dried a-SiO2 with strained, exposed Si sites and 1.4 free OH/nm², SnCl4 adsorbed, 1.45 nm² cell, gas at 10 Pa by transition-state theory on optB88-vdW//r²SCAN+rVV10 (remark: not checked against measurements; one patch of a glass that a learned potential made; the slab has a lower form) => log10(equilibrium coverage) of the molecularly adsorbed species at 250 °C, as a fraction of sites and with reactions neglected -4.8